According to r2SCAN on r2SCAN+rVV10 geometries, a surface O atom (bonded to Si, and to Ga of the adsorbate; accepting an H bond from O; 0.3 Å below the adsorbate-free surface's top heavy atom) beside the adsorbed product of the step O-GaMe2* + O3 → O-GaMe(CH2-OOOH)* (earlier: GaMe3 binds at O-H and loses Me as CH4) on hydroxylated α-cristobalite SiO2(101) (single silanols, 4.9 OH/nm²) (surface coverage 0.61 nm⁻²) (remark: the product may have lower forms) has a ground-state QTAIM charge of O of -1.50 e and a Bader charge of O with the core hole (hole charge included) of -0.86 e. At the r2SCAN on r2SCAN+rVV10 geometries level, an O atom (bonded to H and C, and to Al of the surface) of intact adsorbed iPrOH on amorphous Al2O3 surface with F at an areal density of 7.2 atoms/nm² (surface coverage 0.90 nm⁻²) (remark: one small patch, and a learned potential made the glass; the surface is metastable, as it has a lower form) shows a ground-state QTAIM charge of O of -1.29 e, a Bader charge of O with the core hole (hole charge included) of -0.93 e and an extra electrons in the adsorbate's Bader volumes with the core hole relative to the ground state (overestimate of charge transfer) of 0.10. According to r2SCAN on r2SCAN+rVV10 geometries, an O atom (bonded to S, and to Hf of the surface; one of 2 alike) of intact adsorbed MeSO3H on HfO2(-111) (monoclinic, hydroxylated, 2.3 terminal OH nm⁻² + 2.3 bridging OH nm⁻²) (surface coverage 0.76 nm⁻²) (remark: at best metastable, as a reacted form is lower) has a ground-state QTAIM charge of O of -1.33 e, a Bader charge of O with the core hole (hole charge included) of -0.76 e and an extra electrons in the adsorbate's Bader volumes with the core hole relative to the ground state (overestimate of charge transfer) of 0.16. At the r2SCAN on r2SCAN+rVV10 geometries level, an O atom (in ClMoO2; bonded to Mo, and to Zr of the surface) of the adsorbed product of the step O-H* + MoO2Cl2 → O-MoO2Cl* + HCl on hydroxylated m-ZrO2(001) at a bridging OH coverage of 7.5 nm⁻² (surface coverage 0.93 nm⁻²) (remark: the product may have lower forms) shows a ground-state QTAIM charge of O of -0.94 e, a Bader charge of O with the core hole (hole charge included) of -0.63 e and an extra electrons in the adsorbate's Bader volumes with the core hole relative to the ground state (overestimate of charge transfer) of 0.37.